First-principles data

Q: What does EAM (force field) give for Pt2Cu4Al9 (P-3m1) (remark: doubtful: it relaxed to a cell whose proportions differ from the given one's by over 8%; without LO-TO splitting)?
A: The highest phonon wavenumber at q = 0 (without LO–TO splitting) is 324 cm⁻¹.

Task: estimate the SevenNet-l3i5 (machine-learned potential) result for AgMnSe2 (R3m, No. 160) (remark: without LO-TO splitting).
Answer: highest phonon wavenumber at q = 0 (without LO–TO splitting) 202 cm⁻¹

Task: estimate the PBEsol result for ordered ScTe0.5S0.5 (P4/mmm, No. 123) (remark: without LO-TO splitting).
Answer: highest phonon wavenumber at q = 0 (without LO–TO splitting) 293 cm⁻¹

Q: What does MACE-MPA-0 (machine-learned potential) give for Y2Si2S7 (C2/m, No. 12) (remark: without LO-TO splitting)?
A: The highest phonon wavenumber at q = 0 (without LO–TO splitting) is 452 cm⁻¹.

Q: What does MACE-MPA-0 (machine-learned potential) give for TiRhCu2 (I4/mmm, No. 139) (remark: without LO-TO splitting)?
A: The highest phonon wavenumber at q = 0 (without LO–TO splitting) is 260 cm⁻¹.

Task: estimate the PET-OMat-S (machine-learned potential) result for YSc2Al2N5 (I4/mmm) (remark: without LO-TO splitting).
Answer: highest phonon wavenumber at q = 0 (without LO–TO splitting) 752 cm⁻¹

Task: estimate the PET-OMat-S (machine-learned potential) result for LaYLiAl (P4mm, No. 99) (remark: without LO-TO splitting).
Answer: highest phonon wavenumber at q = 0 (without LO–TO splitting) 290 cm⁻¹

Q: What does PET-OMat-S+D3(BJ) (machine-learned potential) give for Ga5Al3Se7S (P3m1, No. 156) (remark: without LO-TO splitting)?
A: The highest phonon wavenumber at q = 0 (without LO–TO splitting) is 411 cm⁻¹.

Task: estimate the PBEsol result for ordered Sr0.75Ca0.25S (P4/mmm, No. 123) (remark: without LO-TO splitting).
Answer: highest phonon wavenumber at q = 0 (without LO–TO splitting) 278 cm⁻¹

Q: What does PET-OMAD-S (machine-learned potential) give for hcp elemental cadmium (remark: without LO-TO splitting)?
A: The highest phonon wavenumber at q = 0 (without LO–TO splitting) is 102 cm⁻¹.

Task: estimate the r²SCAN result for LaPd2Al2 (P4/nmm, No. 129) (remark: without LO-TO splitting).
Answer: highest phonon wavenumber at q = 0 (without LO–TO splitting) 295 cm⁻¹

Q: What does r2SCAN+D3(BJ) give for C4H11NO2 (P21/c, No. 14) (at 1.5 gigapascals) (remark: without LO-TO splitting)?
A: The highest phonon wavenumber at q = 0 (without LO–TO splitting) is 3506 cm⁻¹.